Calculated properties

Formula; Space group; System; Theory; ΔE_H* (anion site) [eV]
triclinic V9SiO25 (001) surface; P-1, #2; on: anion; r2SCAN+U; -3.12
CuAs2O4; P42/mbc; (110) surface, on: anion; r2SCAN; 0.61
triclinic CuIn4Nb5O20 (010) surface; P-1, #2; -; r2SCAN; -2.68
Ba4CuTi3O12; C2/m; (100) surface, on: anion; r2SCAN+U; -2.17
orthorhombic Nd2Cu2O5 (010) surface; Pbam, #55; -; r2SCAN; -1.08
tetragonal KBaNiUO6 (001) surface; P4/nmm, #129; on: anion; r2SCAN; -1.18
tetragonal Ba5Y8Mn4O21 (110) surface; I4/m, #87; -; r2SCAN+U; 0.45
monoclinic La2Ce4O11 (001) surface; C2/m, #12; on: anion; r2SCAN; -0.51
monoclinic CmTi2O6 (10-1) surface; C2/m, #12; on: anion; r2SCAN; -2.12
rhombohedral MoO3 (11-20) surface; R3, #146; on: anion; r2SCAN+U; -1.25
Sr2FeCrO5; Pmc21; (010) surface, on: anion; r2SCAN+U; -1.20
monoclinic Y2NiMnO6 (010) surface; P21/c, #14; on: anion; r2SCAN+U; -1.86
gamma′-V2O5 (100) surface; -; on: anion; r2SCAN+U; -0.85
NiTi11O24; Immm; (100) surface, on: anion; r2SCAN+U; -2.76
Ba2MgUO6; Fm-3m; (100) surface, on: anion; r2SCAN; -0.42
orthorhombic Ti21W2O48 (001) surface; P222, #16; -; r2SCAN+U; -0.81